Computed values

Compound; Symmetry; Case; Functional; Remark; Result
detachment of the C(CH2CH2)CHCHCHCH ring from Ir(cyclo[C(CH2CH2)CHCHCHCH])* on Ir(100), with both the ring and Ir remaining adsorbed; -; -; rev-vdW-DF2; "this method puts whole depositions too far uphill; an adsorbate's ring lies on the surface, and has nearly left its metal"; reaction energy relative to isolated adsorbed species, without coadsorbate interactions -0.01 eV
3C-SiC; F-43m; point defect W_Si, 3C polytype, charge 0, spin 1, about Td symmetry; r²SCAN on HSE06 geometries; -; "total spin population on the C atoms 0.29 electrons; total spin population on the Si atoms 0.33 electrons; total spin population on the W atoms 1.37 electrons"
gas-phase dissociative electron attachment e⁻ + CuCl(py) → Cu(py)⁻ (as loosely held pieces) + Cl; -; py: pyridine; CCSD(T)//ωB97X-D3(BJ); not checked against measurements; 0 K thermochemical limit for the reaction 4.26 eV
wurtzite AlN; -; Si_Al-Hf_Al complex, charge 0, atom: Hf with 4 N at 2.02 to 2.17 Å, part of the defect; PBEsol ΔSCF on r²SCAN geometries; "such values missed their lab check, which had only other elements; the frozen core may make Hf's shifts 10 to 20% too large"; ΔEB(Hf 4f) relative to Hf_Al (q = +1) -1.26 eV